DFT results

At the DFT-r2SCAN level, hexagonal ScAlCO (space group P6_3mc, no. 186) shows a temperature coefficient of the valence band edge at room temperature (fixed lattice) of 0.09 meV/K, a zero-point renormalization of the valence band maximum at fixed lattice parameters of 102 meV and a valence band edge shift at room temperature (fixed lattice) of 113 meV. According to DFT-r2SCAN, monoclinic CaAl2SiO6 (space group Cc, no. 9) (for T = 300 K) has a lattice thermal conductivity along the a axis of 7.7 W/m·K, a lattice thermal conductivity along the b axis of 8.0 W/m·K and a lattice part of the thermal conductivity along c of 8.8 W/m·K.